DFT results

Calculations on the insertion Ta(CH₃)₃Cl₂(g) + SiHCl(g) → Ta(SiHClCH₃)(CH₃)₂Cl₂(g) with ωB97X-D3(BJ) yield a ΔS of reaction at 1 bar and 298 K of -167.9 J/(mol K) and a ΔZPE of reaction of 14.0 kJ/mol.

Calculations on the gas-phase protolysis RhCl3 + CH3SH → Rh(CH3S)Cl2 + HCl with ωB97X-D3(BJ) (remark: a ground state's spin is unsure) yield a ΔS of reaction at 1 bar and 298 K of -0.8 J/(mol K) and a ΔZPE of reaction of -4.1 kJ/mol.

With ωB97X-D3(BJ), we obtain for the gas-phase ligand exchange Ru(CH3)Cp(CO)2 + Zn(C2H5)2 → Ru(C2H5)Cp(CO)2 + Zn(C2H5)(CH3) a ΔS of reaction at 1 bar and 298 K of 2.2 J/(mol K) and a ΔZPE of reaction of -0.7 kJ/mol.

With ωB97X-D3(BJ), we obtain for the gas-phase protolysis Pt(CH2CHCH2)2 + CH3C(O)OH → Pt(CH2CHCH2)(CH3C(O)O) + CH3CHCH2 a ΔS of reaction at 1 bar and 298 K of 15.7 J/(mol K) and a ΔZPE of reaction of -2.2 kJ/mol.